We ran r²SCAN on strontium hydroxide in No. 62 and found that its distance to the next valence band is 0.00 eV.